Relaxed structures from a DFT study of interstitial H in amorphous In-W oxide (In:W = 14:1)

They can include metastable forms and reference structures, such as a clean host or a free molecule. Learned potentials proposed many of the starting structures, and made any amorphous part.

A periodic cell (HIn56O96W4, charge +1), relaxed in HSE06:
157
Lattice="12.7012 0 0 0 12.7012 0 0 0 12.7012" pbc="T T T"
O 5.744 11.091 0.243
In 4.217 7.385 0.365
O 7.85 7.526 0.433
O 1.427 2.673 0.461
O 2.226 12.025 0.496
O 7.115 3.233 0.713
O 8.798 10.466 0.702
O 2.988 9.056 0.803
In 6.261 0.347 0.856
In 3.055 1.277 0.891
O 0.778 6.217 1.016
In 5.377 4.319 1.166
O 0.087 9.241 1.243
In 3.857 10.837 1.175
In 12.168 1.865 1.301
In 10.467 9.189 1.254
In 11.461 5.42 1.403
In 1.989 4.513 1.474
In 0.384 11.402 1.535
O 5.553 8.667 1.727
O 9.546 4.741 1.83
O 3.748 5.913 1.766
In 8.761 2.831 1.94
O 3.804 3.194 1.858
In 8.492 6.468 2.151
O 4.489 12.527 2.229
O 12.496 3.756 2.29
O 10.5 7.374 2.284
In 8.902 11.818 2.35
O 7.574 0.753 2.466
O 10.209 1.438 2.486
O 10.847 10.845 2.452
O 0.041 0.424 2.615
O 6.526 5.531 2.582
In 0.59 7.662 2.575
H 5.986 6.324 2.7
O 7.135 10.585 3.01
O 2.48 1.601 3.178
W 6.167 9.122 3.35
O 1.643 11.048 3.341
O 7.617 7.963 3.381
O 2.002 4.293 3.622
O 12.453 5.943 3.604
O 2.235 7.869 3.706
O 7.931 3.356 3.832
O 5.05 1.854 4.022
W 3.548 2.838 3.953
O 4.502 4.517 4.104
In 3.526 6.383 4.08
O 4.756 10.218 4.108
In 1.226 0.198 4.345
W 0.07 4.028 4.297
O 12.371 8.776 4.258
In 4.645 12.292 4.321
In 10.803 1.075 4.427
O 5.145 7.738 4.381
O 8.933 5.918 4.537
In 10.879 6.979 4.472
In 10.996 10.363 4.497
O 9.325 11.836 4.484
O 0.057 2.229 4.564
In 7.321 1.528 4.678
O 11.025 4.101 4.651
In 6.461 4.62 4.676
In 1.604 9.583 4.763
O 11.982 12.207 5.09
O 9.812 8.702 5.245
O 6.911 9.326 5.442
O 6.492 12.512 5.524
O 2.991 12.7 5.497
In 9.201 4.069 5.58
In 8.002 7.51 5.555
O 9.323 1.884 5.696
O 3.014 2.788 5.675
In 8.04 11.015 5.818
O 0.706 4.555 5.918
O 6.54 2.977 5.993
O 6.591 6.057 6.125
In 4.94 9.154 6.141
O 3.326 6.143 6.283
O 2.877 8.964 6.298
O 10.922 6.434 6.489
O 0.943 10.82 6.469
O 10.885 10.558 6.738
O 0.707 0.638 6.931
O 4.602 10.976 7.05
In 2.587 4.323 7.18
W 12.142 11.847 7.185
In 10.7 8.394 7.283
In 2.799 1.024 7.371
In 2.067 7.424 7.505
O 11.251 3.304 7.632
O 8.513 4.033 7.586
In 5.208 6.211 7.63
O 8.596 7.68 7.587
O 0.128 8.223 7.622
O 10.969 0.489 7.664
In 2.669 10.693 7.723
In 11.97 5.243 7.759
O 7.655 10.851 7.834
In 5.988 12.28 7.79
In 9.46 2.07 7.99
In 6.186 2.807 7.987
O 4.572 4.199 8.036
O 4.723 1.261 8.114
O 5.532 8.368 8.165
In 12.665 2.042 8.278
O 1.228 5.642 8.327
O 7.599 1.116 8.415
O 1.939 2.72 8.371
In 8.515 5.743 8.82
O 12.53 11.291 8.827
In 7.492 8.944 8.881
O 2.485 9.022 8.995
O 2.526 12.284 8.989
O 3.642 6.451 9.091
O 10.595 5.686 9.317
O 10.776 8.983 9.322
O 6.419 5.813 9.383
In 0.26 9.239 9.436
O 5.75 12.128 9.897
In 4.15 8.238 9.99
O 9.714 2.375 10.101
O 0.035 1.275 10.208
O 5.853 2.873 10.173
In 4.683 4.719 10.205
O 8.514 7.471 10.218
In 7.752 12.378 10.238
In 4.601 1.041 10.434
O 9.821 12.174 10.356
O 0.051 4.233 10.497
In 1.502 5.874 10.462
O 7.82 10.163 10.616
O 0.21 7.514 10.73
In 10.716 7.253 10.763
In 9.914 10.235 10.793
O 8.414 4.683 10.932
In 1.298 12.286 10.933
In 1.449 2.806 10.989
In 10.646 4.128 10.977
O 2.84 4.379 11.094
O 0.929 10.281 11.112
O 2.673 1.163 11.166
In 10.898 0.96 11.263
In 7.628 2.83 11.378
In 7.212 6.42 11.48
O 2.789 7.341 11.487
O 5.569 8.236 11.514
O 7.716 0.839 11.969
O 10.802 8.929 11.997
O 5.41 5.496 12.144
O 10.832 5.787 12.197
In 1.276 8.618 12.305
O 4.859 1.413 12.533
O 10.789 2.605 12.589
In 7.043 9.506 12.606
O 12.28 12.676 12.566

A periodic cell (HIn56O96W4, charge +1), relaxed in r2SCAN:
157
Lattice="12.7012 0 0 0 12.7012 0 0 0 12.7012" pbc="T T T"
O 5.556 11.104 0.294
In 4.317 7.329 0.403
O 1.402 2.683 0.462
O 8.148 7.634 0.534
O 8.734 10.577 0.512
O 2.193 12.037 0.481
O 7.124 3.165 0.676
In 6.22 0.348 0.827
In 3.073 1.301 0.872
O 0.72 6.22 1.073
O 3.05 8.945 1.085
In 9.963 8.926 1.247
In 12.19 1.839 1.317
In 5.436 4.308 1.258
In 11.436 5.347 1.346
O 0.193 9.267 1.283
In 3.719 10.867 1.431
In 1.964 4.513 1.514
In 0.326 11.357 1.462
O 5.714 8.574 1.653
O 9.556 4.669 1.839
O 3.666 5.9 1.812
In 8.777 2.739 1.878
O 3.805 3.188 1.904
In 8.37 6.291 2.244
O 4.451 12.658 2.233
O 12.473 3.754 2.338
In 8.965 11.874 2.274
O 7.533 0.734 2.447
O 10.178 1.256 2.431
O 10.644 7.247 2.388
O 10.676 10.572 2.406
H 2.73 8.389 2.514
O 12.677 0.328 2.633
O 6.494 5.486 2.589
In 0.318 7.671 2.623
O 7.219 10.568 2.889
O 2.426 1.628 3.211
O 1.87 11.103 3.214
W 6.266 9.105 3.282
O 2.335 7.991 3.379
O 7.758 7.989 3.398
O 1.978 4.275 3.693
O 8.026 3.28 3.782
O 12.625 5.964 3.858
O 4.788 10.246 3.916
W 3.548 2.837 3.998
In 3.618 6.387 4.003
O 5.043 1.822 4.09
O 4.493 4.483 4.193
In 1.228 0.209 4.329
O 12.507 8.832 4.338
In 4.651 12.295 4.33
In 10.776 0.966 4.427
W 0.076 4.015 4.369
O 5.165 7.799 4.356
In 6.545 4.723 4.543
In 10.965 10.253 4.467
O 9.362 11.824 4.465
In 7.289 1.529 4.62
O 12.631 2.192 4.562
O 8.8 5.819 4.599
In 10.807 6.711 4.564
O 11 4.226 4.705
In 1.677 9.702 4.694
O 12.019 12.097 5.065
O 9.891 8.559 5.26
O 6.953 9.392 5.399
O 6.511 12.516 5.524
O 2.973 12.634 5.507
In 9.138 3.943 5.638
In 7.993 7.533 5.59
O 9.328 1.8 5.734
O 2.992 2.733 5.735
O 6.654 3.086 5.928
In 8.1 11.072 5.868
O 0.69 4.376 6.054
O 6.537 6.114 6.11
In 4.978 9.142 6.094
O 3.281 6.167 6.215
O 2.895 8.956 6.195
O 0.966 10.785 6.475
O 10.874 6.358 6.607
O 10.839 10.535 6.75
O 0.714 0.628 6.891
O 4.622 10.983 6.955
In 2.601 4.321 7.199
W 12.148 11.799 7.164
In 10.705 8.365 7.341
In 2.808 1.051 7.353
In 2.038 7.454 7.442
In 5.195 6.231 7.635
O 8.591 7.689 7.623
O 10.986 0.454 7.668
O 11.206 3.266 7.69
O 8.449 3.97 7.692
O 0.11 8.224 7.666
In 2.703 10.713 7.696
In 5.977 12.302 7.765
In 6.253 2.875 7.938
In 11.99 5.186 7.851
O 7.662 10.873 7.868
In 9.467 2.005 8.027
O 4.58 4.219 8.029
O 4.755 1.314 8.057
O 5.523 8.402 8.157
In 12.667 2.001 8.268
O 1.261 5.667 8.323
O 7.595 1.091 8.401
O 1.94 2.718 8.446
O 12.601 11.287 8.82
In 8.504 5.739 8.867
O 2.507 9.025 8.947
In 7.498 8.952 8.915
O 2.588 12.306 8.988
O 3.64 6.451 9.138
O 10.586 5.691 9.355
O 6.414 5.869 9.406
O 10.79 9.024 9.401
In 0.288 9.254 9.485
O 5.729 12.113 9.874
In 4.182 8.267 9.988
O 9.662 2.362 10.148
O 5.878 2.891 10.135
O 0.02 1.267 10.228
In 4.74 4.74 10.246
In 7.764 12.357 10.18
O 8.543 7.497 10.265
O 9.851 12.151 10.315
In 4.598 1.058 10.394
In 1.587 5.912 10.444
O 0.055 4.27 10.457
O 7.796 10.18 10.614
In 10.757 7.293 10.78
O 0.265 7.511 10.771
In 1.457 2.832 10.948
In 1.326 12.285 10.939
In 10.636 4.131 10.972
O 8.404 4.699 10.961
In 9.896 10.255 10.981
O 2.879 4.405 11.145
O 2.673 1.186 11.174
O 1.013 10.265 11.165
In 10.868 0.954 11.285
In 7.638 2.796 11.355
O 2.87 7.414 11.537
O 5.653 8.225 11.51
In 7.304 6.47 11.584
O 7.724 0.78 11.953
O 10.86 8.913 12.122
O 5.477 5.551 12.23
O 10.786 5.799 12.186
In 1.318 8.583 12.397
O 4.873 1.489 12.488
O 10.776 2.625 12.632
In 6.923 9.627 12.568
O 12.233 12.671 12.585

A periodic cell (HIn56O96W4, charge +1), relaxed in HSE06:
157
Lattice="12.7012 0 0 0 12.7012 0 0 0 12.7012" pbc="T T T"
O 5.547 11.168 0.266
In 4.32 7.34 0.401
O 1.427 2.698 0.472
O 8.646 10.527 0.517
O 2.257 12.06 0.468
O 8.164 7.517 0.589
O 7.128 3.164 0.698
In 6.223 0.392 0.833
In 3.076 1.323 0.896
O 0.703 6.21 1.097
O 3.08 8.974 1.059
In 9.851 8.865 1.246
In 12.191 1.851 1.332
In 5.438 4.318 1.263
O 0.244 9.306 1.26
In 11.42 5.342 1.355
In 3.755 10.883 1.398
In 0.419 11.38 1.409
In 1.954 4.529 1.534
O 5.724 8.615 1.646
O 9.553 4.635 1.85
O 3.664 5.92 1.806
In 8.749 2.726 1.938
O 3.81 3.213 1.914
O 4.469 12.651 2.244
O 12.463 3.76 2.339
In 8.357 6.229 2.303
In 8.903 11.81 2.311
O 7.549 0.72 2.441
O 10.666 7.232 2.389
O 10.531 10.476 2.44
O 10.194 1.296 2.461
H 2.712 8.387 2.523
O 0.008 0.313 2.58
O 6.488 5.437 2.633
In 0.278 7.687 2.592
O 7.197 10.557 2.958
O 2.436 1.631 3.208
O 1.881 11.115 3.229
W 6.25 9.084 3.293
O 2.305 7.986 3.36
O 7.726 7.97 3.405
O 1.965 4.259 3.683
O 7.993 3.278 3.827
O 12.624 5.959 3.861
W 3.542 2.842 3.995
In 3.599 6.398 3.995
O 4.802 10.245 3.956
O 5.041 1.852 4.08
O 4.456 4.501 4.202
In 1.216 0.209 4.312
O 5.133 7.806 4.336
O 12.492 8.848 4.304
In 4.628 12.297 4.32
In 10.748 0.976 4.447
W 0.066 4.016 4.367
O 12.623 2.195 4.534
In 10.939 10.251 4.469
O 9.334 11.832 4.496
In 6.492 4.699 4.585
O 8.831 5.83 4.605
In 10.83 6.726 4.576
In 7.269 1.539 4.676
O 11.005 4.216 4.726
In 1.652 9.702 4.678
O 11.998 12.111 5.042
O 9.895 8.546 5.273
O 6.935 9.352 5.416
O 6.473 12.528 5.525
O 2.972 12.669 5.493
In 9.14 3.959 5.633
In 8.007 7.523 5.601
O 9.318 1.821 5.745
O 3.003 2.747 5.721
In 8.026 11.068 5.832
O 6.627 3.083 5.97
O 0.698 4.363 6.033
O 6.525 6.129 6.094
In 4.954 9.152 6.086
O 3.275 6.176 6.219
O 2.877 8.956 6.169
O 0.969 10.808 6.44
O 10.924 6.381 6.614
O 10.875 10.519 6.732
O 0.705 0.623 6.879
O 4.602 10.967 6.988
W 12.146 11.803 7.147
In 2.608 4.328 7.19
In 2.811 1.042 7.35
In 10.72 8.368 7.348
In 2.031 7.459 7.425
O 10.982 0.444 7.648
In 5.21 6.223 7.641
O 8.604 7.683 7.632
O 11.235 3.262 7.719
O 8.491 3.998 7.672
O 0.125 8.251 7.67
In 2.675 10.698 7.682
O 7.629 10.866 7.833
In 5.954 12.281 7.795
In 11.991 5.182 7.857
In 9.477 2.029 8.03
In 6.226 2.85 7.962
O 4.585 4.222 8.027
O 4.752 1.295 8.075
O 5.526 8.389 8.152
In 12.695 1.998 8.251
O 1.26 5.678 8.311
O 7.608 1.102 8.408
O 1.952 2.717 8.396
O 12.588 11.272 8.786
In 8.518 5.735 8.888
In 7.493 8.944 8.889
O 2.524 9.008 8.925
O 2.557 12.289 8.954
O 3.664 6.44 9.143
O 10.598 5.691 9.367
O 6.43 5.852 9.397
O 10.804 9.005 9.417
In 0.292 9.253 9.487
O 5.749 12.148 9.897
In 4.183 8.254 9.975
O 9.693 2.353 10.147
O 5.885 2.903 10.15
O 0.054 1.276 10.199
In 4.752 4.755 10.244
In 7.785 12.392 10.175
O 8.536 7.494 10.278
In 4.63 1.083 10.433
In 1.594 5.916 10.431
O 9.847 12.133 10.388
O 0.087 4.271 10.455
O 7.788 10.191 10.567
In 10.779 7.276 10.803
O 0.283 7.522 10.782
In 1.353 12.3 10.904
In 1.472 2.84 10.969
In 10.675 4.109 10.963
O 8.418 4.69 10.965
In 9.871 10.217 10.971
O 2.691 1.198 11.135
O 2.889 4.413 11.107
O 1.063 10.276 11.127
In 10.929 0.94 11.261
In 7.647 2.815 11.375
O 2.881 7.417 11.534
O 5.638 8.248 11.509
In 7.342 6.455 11.614
O 7.683 0.809 11.933
O 10.795 8.888 12.145
O 5.5 5.564 12.24
O 10.818 5.76 12.179
In 1.359 8.618 12.378
O 4.858 1.515 12.518
In 6.859 9.69 12.496
O 12.309 12.653 12.531
O 10.861 2.595 12.587

A periodic cell (HIn56O96W4, charge +1), relaxed in r2SCAN:
157
Lattice="12.7012 0 0 0 12.7012 0 0 0 12.7012" pbc="T T T"
O 5.755 11.108 0.229
In 4.262 7.337 0.402
O 8.01 7.59 0.373
O 1.411 2.637 0.492
O 2.146 11.989 0.615
O 7.078 3.089 0.664
In 6.285 0.412 0.763
O 3.038 9.031 0.845
O 8.789 10.49 0.767
In 3.108 1.271 0.871
O 0.787 6.205 1.024
In 3.897 10.85 1.208
In 12.183 1.823 1.333
In 5.449 4.344 1.254
In 10.386 9.114 1.283
O 0.08 9.163 1.292
In 11.481 5.42 1.426
In 2.006 4.485 1.478
O 5.705 8.583 1.609
In 0.329 11.306 1.691
In 8.818 2.769 1.817
O 9.59 4.689 1.819
O 3.663 5.913 1.819
O 3.834 3.171 1.857
In 8.422 6.367 2.05
O 4.493 12.679 2.139
O 12.477 3.714 2.34
O 10.449 7.306 2.322
In 9.013 11.933 2.297
O 7.543 0.733 2.433
O 10.182 1.267 2.46
O 6.556 5.55 2.512
O 10.902 10.787 2.457
In 0.633 7.637 2.628
O 0.013 0.397 2.703
O 2.464 1.611 3.213
O 6.959 10.625 3.184
O 7.756 7.997 3.311
W 6.247 8.979 3.276
O 4.439 10.258 3.47
O 1.546 10.942 3.484
O 12.455 5.931 3.623
H 3.647 9.712 3.612
O 8.031 3.295 3.721
O 2.005 4.303 3.658
O 2.272 7.936 3.777
W 3.547 2.854 3.976
In 3.52 6.341 4.043
O 5.056 1.853 4.075
O 4.53 4.498 4.136
In 4.665 12.31 4.229
W 0.035 4.02 4.333
O 5.049 7.91 4.314
O 12.295 8.691 4.325
In 1.239 0.174 4.397
In 10.818 1.029 4.444
O 9.356 11.822 4.445
In 6.58 4.775 4.455
In 10.808 6.925 4.464
In 10.981 10.348 4.527
In 7.292 1.56 4.581
O 0.015 2.215 4.619
O 8.819 5.847 4.611
O 10.992 4.142 4.728
In 1.439 9.499 4.974
O 12.004 12.164 5.157
O 9.751 8.72 5.278
O 6.845 9.274 5.394
O 6.493 12.523 5.434
O 3.036 12.66 5.464
In 9.097 3.957 5.611
In 8.011 7.498 5.629
O 9.334 1.817 5.725
O 2.989 2.775 5.718
In 7.986 10.971 5.681
O 6.723 3.16 5.904
O 0.697 4.546 5.967
O 6.423 6.198 6.012
O 3.322 6.141 6.269
In 4.994 8.989 6.27
O 2.928 8.951 6.353
O 10.919 6.447 6.492
O 1.026 10.831 6.586
O 10.977 10.518 6.791
O 4.7 10.949 6.833
O 0.753 0.648 6.951
In 2.572 4.329 7.204
W 12.188 11.849 7.249
In 2.867 1.095 7.286
In 10.73 8.387 7.304
In 2.114 7.407 7.575
O 8.615 7.643 7.629
O 0.188 8.253 7.601
O 11.005 0.48 7.726
O 11.261 3.269 7.674
O 8.48 3.986 7.692
In 11.967 5.22 7.745
In 5.208 6.15 7.651
In 2.822 10.75 7.734
O 7.692 10.808 7.74
In 6.047 12.278 7.681
O 4.838 1.296 7.941
In 6.283 2.858 7.921
In 9.496 2.029 8.022
O 4.564 4.165 8.043
O 5.568 8.348 8.241
O 7.638 1.076 8.378
In 12.693 2.018 8.351
O 1.216 5.625 8.369
O 1.97 2.715 8.454
In 8.533 5.724 8.885
In 7.543 8.963 8.904
O 12.618 11.339 8.916
O 2.82 12.404 8.937
O 2.538 9.098 9.037
O 3.618 6.464 9.079
O 10.623 5.684 9.336
O 10.823 8.995 9.336
O 6.408 5.781 9.407
In 0.326 9.264 9.446
O 5.76 12.034 9.779
In 4.166 8.23 10.035
O 9.666 2.405 10.145
O 5.864 2.812 10.1
In 4.705 4.634 10.242
O 8.536 7.481 10.229
In 7.749 12.367 10.18
In 4.447 0.863 10.257
O 12.659 1.27 10.305
O 9.852 12.193 10.258
In 1.502 5.852 10.506
O 0.042 4.223 10.577
O 7.875 10.188 10.623
O 0.238 7.521 10.733
In 10.736 7.282 10.775
In 9.987 10.282 10.808
In 1.451 2.78 11.003
In 10.627 4.149 11.03
O 8.409 4.705 10.98
O 2.853 4.35 11.144
O 2.58 1.072 11.227
O 0.923 10.256 11.189
In 1.123 12.28 11.234
In 10.774 0.978 11.335
In 7.607 2.803 11.316
In 7.197 6.455 11.494
O 2.819 7.31 11.517
O 5.632 8.213 11.506
O 7.837 0.793 11.942
O 10.84 8.962 12.027
O 5.405 5.498 12.183
O 10.833 5.828 12.225
O 4.842 1.334 12.344
In 1.296 8.573 12.365
In 7.063 9.53 12.591
O 10.689 2.609 12.699
O 12.155 12.649 12.664

A periodic cell (HIn56O96W4, charge +1), relaxed in HSE06:
157
Lattice="12.7012 0 0 0 12.7012 0 0 0 12.7012" pbc="T T T"
O 5.786 11.107 0.24
In 4.258 7.346 0.392
O 7.959 7.57 0.36
O 1.432 2.648 0.51
O 2.161 11.994 0.628
In 6.295 0.417 0.75
O 7.085 3.093 0.668
O 3.067 9.063 0.797
O 8.771 10.461 0.827
In 3.122 1.284 0.88
O 0.763 6.173 1.062
In 5.456 4.355 1.248
In 3.927 10.866 1.184
In 12.185 1.821 1.349
In 10.405 9.13 1.285
O 0.102 9.16 1.282
In 11.462 5.401 1.432
In 2.009 4.495 1.502
O 5.696 8.594 1.626
In 0.351 11.295 1.718
In 8.802 2.775 1.849
O 9.567 4.694 1.82
O 3.66 5.933 1.808
O 3.845 3.192 1.852
In 8.409 6.378 2.03
O 4.499 12.693 2.122
O 10.431 7.319 2.314
In 9.02 11.931 2.311
O 7.549 0.721 2.42
O 12.447 3.702 2.357
O 10.178 1.277 2.488
O 6.571 5.522 2.515
O 10.916 10.787 2.464
In 0.592 7.618 2.63
O 0.051 0.394 2.686
O 2.482 1.623 3.217
O 6.961 10.593 3.237
O 7.708 7.958 3.329
W 6.226 8.966 3.29
O 4.444 10.296 3.457
O 1.547 10.932 3.503
O 12.407 5.912 3.626
H 3.63 9.797 3.603
O 8.013 3.291 3.738
O 1.992 4.287 3.651
O 2.222 7.899 3.781
W 3.541 2.873 3.969
In 3.513 6.357 4.047
O 5.057 1.89 4.063
O 4.518 4.522 4.125
In 4.651 12.348 4.2
W 0.007 4.008 4.34
O 5.009 7.939 4.317
O 12.286 8.696 4.314
In 1.233 0.166 4.396
O 9.342 11.794 4.447
In 10.799 1.034 4.468
In 6.563 4.782 4.46
In 10.788 6.921 4.471
In 10.966 10.339 4.532
In 7.268 1.576 4.597
O 0.001 2.209 4.609
O 8.827 5.839 4.656
O 10.984 4.114 4.767
In 1.429 9.477 4.974
O 11.989 12.171 5.146
O 9.758 8.695 5.277
O 6.829 9.244 5.407
O 6.464 12.542 5.414
O 3.04 12.694 5.438
In 9.073 3.948 5.622
In 8.012 7.491 5.646
In 7.918 10.973 5.63
O 9.323 1.817 5.733
O 3.01 2.796 5.703
O 6.738 3.181 5.922
O 0.697 4.528 5.947
O 6.406 6.208 6.003
O 3.312 6.138 6.272
In 4.983 9 6.288
O 2.924 8.944 6.351
O 10.972 6.462 6.499
O 1.042 10.844 6.554
O 11.013 10.496 6.771
O 4.689 10.947 6.851
O 0.758 0.63 6.951
In 2.574 4.335 7.199
W 12.195 11.844 7.233
In 2.888 1.099 7.265
In 10.754 8.382 7.3
In 5.211 6.145 7.648
In 2.121 7.405 7.579
O 8.629 7.641 7.632
O 0.214 8.268 7.612
O 11.012 0.458 7.713
O 11.294 3.247 7.722
O 8.514 3.992 7.699
In 11.963 5.201 7.75
In 2.808 10.749 7.73
O 7.666 10.801 7.694
In 6.041 12.267 7.692
O 4.859 1.294 7.924
In 6.284 2.848 7.928
In 9.514 2.032 8.037
O 4.573 4.171 8.041
O 5.578 8.345 8.239
O 7.659 1.081 8.387
In 0.027 1.991 8.356
O 1.982 2.708 8.402
O 1.207 5.624 8.363
In 8.545 5.722 8.897
In 7.545 8.963 8.881
O 12.618 11.316 8.88
O 2.863 12.416 8.896
O 2.555 9.11 9.04
O 3.62 6.482 9.054
O 10.633 5.683 9.347
O 10.84 8.977 9.332
O 6.409 5.778 9.399
In 0.339 9.26 9.449
O 5.778 12.057 9.782
In 4.166 8.222 10.029
O 5.87 2.816 10.099
O 9.688 2.405 10.155
In 4.713 4.625 10.229
O 8.532 7.477 10.221
In 7.759 12.386 10.185
In 4.437 0.848 10.252
O 12.678 1.268 10.309
O 9.848 12.189 10.313
In 1.495 5.853 10.498
O 0.056 4.226 10.608
O 7.877 10.187 10.601
O 0.245 7.532 10.748
In 10.745 7.273 10.789
In 9.98 10.26 10.759
In 1.451 2.786 11.036
In 10.639 4.143 11.031
O 8.407 4.703 10.974
O 2.853 4.349 11.08
O 2.572 1.074 11.211
O 0.929 10.275 11.175
In 10.803 0.984 11.332
In 7.601 2.817 11.323
In 1.123 12.291 11.301
In 7.184 6.453 11.47
O 2.812 7.307 11.514
O 5.614 8.217 11.506
O 7.813 0.815 11.926
O 10.789 8.961 12.023
O 5.407 5.488 12.172
O 10.837 5.812 12.226
O 4.83 1.3 12.337
In 1.322 8.606 12.351
In 7.073 9.523 12.587
O 10.727 2.599 12.695
O 12.165 12.66 12.674

A periodic cell (HIn56O96W4, charge -1), relaxed in r2SCAN:
157
Lattice="12.7012 0 0 0 12.7012 0 0 0 12.7012" pbc="T T T"
O 5.692 11.071 0.253
O 1.421 2.683 0.441
In 4.232 7.36 0.404
O 7.923 7.575 0.464
O 8.863 10.614 0.501
O 2.213 12.022 0.48
O 7.054 3.103 0.669
In 6.267 0.338 0.814
O 2.993 9.04 0.821
In 3.067 1.28 0.885
O 0.75 6.16 1.029
In 12.184 1.873 1.28
In 5.433 4.353 1.265
In 11.418 5.337 1.337
O 0.095 9.19 1.314
In 3.814 10.83 1.268
In 10.417 9.123 1.427
In 1.991 4.483 1.503
In 0.361 11.409 1.534
O 9.492 4.661 1.72
O 5.559 8.616 1.73
O 3.674 5.901 1.81
In 8.73 2.757 1.884
O 3.827 3.173 1.878
In 8.419 6.372 2.181
In 9.025 11.893 2.227
O 4.493 12.568 2.213
O 12.467 3.762 2.327
O 10.64 7.111 2.342
O 11.034 11.048 2.288
O 7.573 0.736 2.434
O 10.209 1.34 2.416
O 0.139 0.484 2.601
O 6.559 5.472 2.575
In 0.565 7.58 2.612
O 7.189 10.552 2.861
H 9.492 9.304 2.979
O 2.535 1.559 3.216
W 6.23 9.117 3.325
O 1.739 11.071 3.298
O 7.643 7.934 3.426
O 1.992 4.178 3.67
O 2.275 7.876 3.67
O 8.034 3.283 3.806
O 12.637 5.922 3.854
W 3.577 2.829 3.993
In 3.639 6.427 4.031
O 5.093 1.82 4.06
O 4.797 10.236 4.061
O 4.504 4.5 4.166
O 12.379 8.765 4.258
In 10.921 10.283 4.33
In 4.668 12.3 4.311
In 1.236 0.203 4.37
In 10.811 1.024 4.392
W 0.077 4.021 4.357
O 9.35 11.833 4.408
In 6.558 4.723 4.527
In 10.871 6.876 4.512
O 5.188 7.783 4.483
In 7.317 1.521 4.65
O 12.694 2.181 4.589
O 8.872 5.852 4.581
O 11.006 4.124 4.687
In 1.627 9.586 4.711
O 11.982 12.108 5.038
O 9.851 8.628 5.335
O 6.976 9.398 5.438
O 6.546 12.492 5.531
O 3.009 12.623 5.52
In 9.162 3.993 5.63
In 7.989 7.517 5.587
O 9.34 1.814 5.723
O 3.038 2.728 5.734
O 6.621 3.068 5.93
In 8.173 11.036 5.88
O 0.701 4.396 6.047
In 4.976 9.18 6.134
O 6.612 6.033 6.16
O 3.314 6.155 6.269
O 2.884 8.988 6.293
O 0.922 10.77 6.442
O 10.895 6.383 6.543
O 10.765 10.591 6.748
O 0.73 0.618 6.848
O 4.616 10.984 7.052
W 12.12 11.792 7.12
In 2.597 4.324 7.194
In 2.816 1.038 7.349
In 10.677 8.377 7.349
In 2.058 7.451 7.498
O 11.004 0.491 7.647
In 5.189 6.236 7.616
O 8.577 7.668 7.633
O 11.201 3.292 7.663
O 8.449 3.969 7.673
O 0.095 8.228 7.657
In 2.663 10.71 7.704
In 6.007 12.306 7.748
In 11.982 5.214 7.809
In 6.243 2.873 7.94
O 7.698 10.879 7.888
In 9.465 2.013 7.997
O 4.572 4.211 8.038
O 4.754 1.304 8.063
In 12.664 2.007 8.2
O 5.537 8.395 8.18
O 1.243 5.666 8.335
O 7.597 1.094 8.391
O 1.936 2.712 8.417
In 8.479 5.736 8.846
O 12.585 11.287 8.776
In 7.508 8.955 8.932
O 2.464 9.05 9.011
O 2.562 12.306 8.992
O 3.629 6.474 9.101
O 10.566 5.699 9.318
O 6.39 5.84 9.405
O 10.736 9.038 9.419
In 0.226 9.263 9.475
O 5.742 12.103 9.858
In 4.149 8.264 10.01
O 9.658 2.355 10.111
O 5.855 2.868 10.137
O 0.009 1.277 10.163
In 4.695 4.721 10.225
In 7.77 12.322 10.178
O 8.504 7.464 10.258
O 9.861 12.13 10.31
In 4.576 1.022 10.376
O 0.034 4.254 10.438
In 1.514 5.896 10.469
O 0.198 7.517 10.749
O 7.802 10.153 10.651
In 10.686 7.288 10.778
In 1.434 2.812 10.922
In 10.62 4.125 10.937
O 8.384 4.68 10.942
In 1.277 12.294 10.957
O 2.839 4.379 11.097
In 9.882 10.277 11.102
In 10.878 0.955 11.244
O 2.654 1.175 11.159
O 0.877 10.288 11.171
In 7.619 2.788 11.347
In 7.206 6.435 11.537
O 2.79 7.345 11.511
O 5.589 8.225 11.529
O 7.752 0.778 11.932
O 5.395 5.509 12.191
O 10.82 5.774 12.15
O 10.813 8.854 12.159
In 1.246 8.597 12.359
O 12.288 0.008 12.536
O 4.851 1.374 12.472
O 10.8 2.626 12.569
In 7.032 9.526 12.648
